DFT results

Compound, Symmetry, System, Theory, Remark, Result
wurtzite ZnO, P63mc, "vacancy of O next to interstitial H, net spin 0 μB at charge +3 and 1 μB at charge +2, in a metastable form at charge +3", DD-r²SCAN, one charge is never the lowest (negative U); the pair isn't bound at some charges; from an extrapolated curve; such values missed their lab check, "relaxation energy (charge +2, from the geometry of charge +3) 1.11 eV"
beta-Si3N4, P63/m, "Sn on Si's site, net spin 0 μB at charge 0 and 1 μB at charge -1", HISS, one charge is never the lowest (negative U); such values missed their lab check, "relaxation energy (charge 0, from the geometry of charge -1) 1.79 eV; Huang Rhys factor (charge 0, from the geometry of charge -1) 62; effective phonon energy (charge 0, along the 0/-1 configuration coordinate) 26 meV; relaxation energy (charge -1, from the geometry of charge 0) 1.12 eV; Huang Rhys factor (charge -1, from the geometry of charge 0) 35; effective phonon energy (charge -1, along the 0/-1 configuration coordinate) 27 meV"
germanium (Ge), -, "N_Ge defect, total magnetic moment 0 μB for q = +1 and 1 μB for q = 0", HISS, such values missed their lab check, "relaxation energy (charge +1, from the geometry of charge 0) 0.03 eV; Huang Rhys factor (charge +1, from the geometry of charge 0) 1.7; effective phonon energy (charge +1, along the +1/0 configuration coordinate) 20 meV; relaxation energy (charge 0, from the geometry of charge +1) 0.03 eV; Huang Rhys factor (charge 0, from the geometry of charge +1) 1.6; effective phonon energy (charge 0, along the +1/0 configuration coordinate) 20 meV"
α-Al2O3, R-3c, "interstitial Ru, net spin 1 μB at charge +1 and 2 μB at charge 0", r2SCAN, the spin is unsure; such values missed their lab check, "relaxation energy (charge +1, from the geometry of charge 0) 1.55 eV; Huang Rhys factor (charge +1, from the geometry of charge 0) 22; effective phonon energy (charge +1, along the +1/0 configuration coordinate) 65 meV; relaxation energy (charge 0, from the geometry of charge +1) 1.59 eV; Huang Rhys factor (charge 0, from the geometry of charge +1) 23; effective phonon energy (charge 0, along the +1/0 configuration coordinate) 61 meV"
wurtzite GaN, P63mc, "Ge on Ga's site next to interstitial H, net spin 0 μB at charge +2 and 1 μB at charge +1, in a metastable form at charge +2", HISS, one charge is never the lowest (negative U); the pair isn't bound at some charges; such values missed their lab check, "relaxation energy (charge +2, from the geometry of charge +1) 1.45 eV; Huang Rhys factor (charge +2, from the geometry of charge +1) 44; effective phonon energy (charge +2, along the +2/+1 configuration coordinate) 31 meV; effective phonon energy (charge +1, along the +2/+1 configuration coordinate) 31 meV; emission width at 0 K (hole capture at charge +1) 0.41 eV"
hafnon (hafnium silicate), -, "V_Hf defect, total magnetic moment 0 μB for q = 0 and 1 μB for q = -1", r2SCAN, one charge is never the lowest (negative U); such values missed their lab check, "relaxation energy (charge -1, from the geometry of charge 0) 4.08 eV"
4H-silicon carbide, -, "Os_Si defect, at a hexagonal (h) Si lattice site, total spin moment 0 μB in the 0 charge state and 1 μB in the -1 charge state", HISS, such values missed their lab check, "relaxation energy (charge 0, from the geometry of charge -1) 0.31 eV; Huang Rhys factor (charge 0, from the geometry of charge -1) 3.6; effective phonon energy (charge 0, along the 0/-1 configuration coordinate) 77 meV; relaxation energy (charge -1, from the geometry of charge 0) 0.29 eV; Huang Rhys factor (charge -1, from the geometry of charge 0) 3.5; effective phonon energy (charge -1, along the 0/-1 configuration coordinate) 75 meV"
zinc blende Si0.5Ge0.5, -, "S_Si defect, ordered compound, not a random alloy, M_tot(q = +2) = 0 μB, M_tot(q = +1) = 1 μB", HSE06, such values missed their lab check, "relaxation energy (charge +2, from the geometry of charge +1) 0.03 eV; Huang Rhys factor (charge +2, from the geometry of charge +1) 1.2; effective phonon energy (charge +2, along the +2/+1 configuration coordinate) 27 meV; relaxation energy (charge +1, from the geometry of charge +2) 0.03 eV; Huang Rhys factor (charge +1, from the geometry of charge +2) 1.2; effective phonon energy (charge +1, along the +2/+1 configuration coordinate) 27 meV"
m-hafnium oxide, -, "Be_Hf defect, M_tot = 0 μ_B at q = 0, M_tot = 1 μ_B at q = -1, metastable state at q = 0", DD-r²SCAN, it has rearranged away from the named sites; the same atoms are lower as another defect; a lower electronic state was found; one charge is never the lowest (negative U); such values missed their lab check, "relaxation energy (charge 0, from the geometry of charge -1) 2.30 eV; Huang Rhys factor (charge 0, from the geometry of charge -1) 44; effective phonon energy (charge 0, along the 0/-1 configuration coordinate) 49 meV; effective phonon energy (charge -1, along the 0/-1 configuration coordinate) 30 meV"
ordered Ge0.25Si0.75, P-4m2, "Rh_Si defect, chemically ordered alloy, 1c position with a first shell of 4 Si at a mean radius of 2.36 Å", DD-RSH-CAM, "a charge may not be stable; unreliable, as a larger cell changes the relaxation energy greatly; this method missed its lab check on levels", relaxation energy (electron capture at charge +1) 0.20 eV; mean phonon energy (electron capture at charge +1) 27 meV
silicon (Si), -, "Ge_i defect, M_tot = 1 μ_B at q = +1, M_tot = 0 μ_B at q = 0, metastable state at q = 0", r2SCAN, one charge is never the lowest (negative U); such values missed their lab check, "relaxation energy (charge +1, from the geometry of charge 0) 0.42 eV"
beta-gallium oxide, -, "As_O defect, O site with Ga coordination number 3 and average bond distance 1.87 Å, supercell moment 0 μB for charge +1, 1 μB for charge 0, metastable atomic arrangement for charge 0", r2SCAN, one charge is never the lowest (negative U); from an extrapolated curve; such values missed their lab check, "relaxation energy (charge 0, from the geometry of charge +1) 1.44 eV; Huang Rhys factor (charge 0, from the geometry of charge +1) 41"
monoclinic zirconia, P2_1/c, "Te_O defect, O site with Zr coordination number 3 and average bond distance 2.09 Å, supercell moment 0 μB for charge +2, 1 μB for charge +1, metastable atomic arrangement for charge +1", DD-r²SCAN, it has rearranged away from the named sites; one charge is never the lowest (negative U); such values missed their lab check, "relaxation energy (charge +2, from the geometry of charge +1) 1.63 eV; Huang Rhys factor (charge +2, from the geometry of charge +1) 52; effective phonon energy (charge +2, along the +2/+1 configuration coordinate) 28 meV; relaxation energy (charge +1, from the geometry of charge +2) 1.61 eV; Huang Rhys factor (charge +1, from the geometry of charge +2) 62; effective phonon energy (charge +1, along the +2/+1 configuration coordinate) 23 meV"
alpha-quartz silica, P3_221, "V_O-B_Si associate, M_tot = 0 μ_B at q = +1, M_tot = 1 μ_B at q = 0, metastable state at q = 0", DD-r²SCAN, from an extrapolated curve; such values missed their lab check, "relaxation energy (charge 0, from the geometry of charge +1) 4.13 eV"
ordered Hf0.5Zr0.5O2, Pc, "Mn_Hf defect, total magnetic moment 3 μB for q = 0 and 4 μB for q = -1", DD-r²SCAN, such values missed their lab check, "relaxation energy (charge 0, from the geometry of charge -1) 1.31 eV; Huang Rhys factor (charge 0, from the geometry of charge -1) 30; effective phonon energy (charge 0, along the 0/-1 configuration coordinate) 39 meV; relaxation energy (charge -1, from the geometry of charge 0) 1.61 eV; Huang Rhys factor (charge -1, from the geometry of charge 0) 43; effective phonon energy (charge -1, along the 0/-1 configuration coordinate) 34 meV"
carbon (C), Fd-3m, "Cu_C defect, total magnetic moment 3 μB for q = 0 and 2 μB for q = -1", HSE06, such values missed their lab check, "relaxation energy (charge 0, from the geometry of charge -1) 0.19 eV; Huang Rhys factor (charge 0, from the geometry of charge -1) 4.1; effective phonon energy (charge 0, along the 0/-1 configuration coordinate) 46 meV; relaxation energy (charge -1, from the geometry of charge 0) 0.17 eV; Huang Rhys factor (charge -1, from the geometry of charge 0) 3.8; effective phonon energy (charge -1, along the 0/-1 configuration coordinate) 45 meV"
rutile titanium dioxide, -, "Ag_Ti defect, M_tot = 1 μ_B at q = 0, M_tot = 0 μ_B at q = -1, metastable state at q = 0", r2SCAN, the spin is unsure; depends on the cell's size; such values missed their lab check, "relaxation energy (charge 0, from the geometry of charge -1) 0.63 eV; Huang Rhys factor (charge 0, from the geometry of charge -1) 9.7; effective phonon energy (charge 0, along the 0/-1 configuration coordinate) 53 meV; relaxation energy (charge -1, from the geometry of charge 0) 0.68 eV; Huang Rhys factor (charge -1, from the geometry of charge 0) 11; effective phonon energy (charge -1, along the 0/-1 configuration coordinate) 55 meV"
boron nitride (BN), F-43m, "O_N defect, total magnetic moment 1 μB for q = 0 and 0 μB for q = -1", DD-r²SCAN, one charge is never the lowest (negative U); such values missed their lab check, "relaxation energy (charge 0, from the geometry of charge -1) 2.12 eV; Huang Rhys factor (charge 0, from the geometry of charge -1) 22; effective phonon energy (charge 0, along the 0/-1 configuration coordinate) 96 meV; relaxation energy (charge -1, from the geometry of charge 0) 1.19 eV; Huang Rhys factor (charge -1, from the geometry of charge 0) 11; effective phonon energy (charge -1, along the 0/-1 configuration coordinate) 103 meV"